DFT results

compound; symmetry; system; method; remark; result
Sr2SiS4; P21/m; -; HSE06; -; mean atomic volume 24.7 Å³ per atom
ordered In0.5Al0.5P0.75As0.25; R3m, No. 160; +3% biaxial strain in the (0001) plane, other dimensions held; PET-OMAD-S (machine-learned potential); -; lowest q = 0 optical phonon frequency ν_opt (minus sign if imaginary) 42.92 cm-1
Ag5 F8 La1; I-4m2, No. 119; -; PBEsol; -; bulk elastic modulus 73 GPa
Ge2 Si2 V1 W1; Cm, No. 8; -; SCAN; doubtful: it includes the strain energy of another functional's geometry; formation enthalpy -0.19 eV atom⁻¹